| Formula | Space group | Functional | Mean distance from the Ge site to its 2 nearest neighbours [Å] |
|---|---|---|---|
| CuAgCdGeS2Te2 | C2 | DFT (r2SCAN) | 2.290 |